First-principles data

r2SCAN+rVV10 run on trigonal Ge₂BiGaS₅ (No. 156) finished: mean atomic volume = 22.4 A^3/atom
GGA-PBEsol run on rhombohedral La₅YO₉ (No. 146), (0001) in-plane biaxial strain of +1.2% (remark: doubtful) finished: harmonic mean of the directional hole effective masses = 2.198 m_0
r²SCAN run on D03 LaMg₃ finished: mass density = 3.351 g/cm^3, mean nearest-neighbour distance = 3.242 angstrom, a-axis length = 7.488 angstrom, average of the 8 shortest interatomic distances from the Mg site = 3.242 angstrom; vs lab value: a = 7.478 Å (D0_3)
WC run on rhombohedral ordered KCl₀.₅Br₀.₅ (No. 166) finished: calculated VBM–CBM gap = 4.57 eV